{"compound": "amorphous Al₂O₃ with 7.2 OH/nm²", "system": "H2 adsorbed on a full inhibitor layer of HCOOH (bound by HCOOH + OH* → CHO2* + H2O; 4.5 per nm²), 1.11 nm² supercell", "method": "r²SCAN+rVV10", "remark": "one patch of a glass that a learned potential made; the slab has a lower form", "closest approach of the molecule's H to any surface O atom [Å]": 2.56, "net Bader charge of the adsorbed molecule [e]": 0.00}
{"compound": "gaseous FeCl2", "method": "ωB97M-V//PBE0-D3(BJ)", "spin multiplicity of the lowest-energy spin state": 5}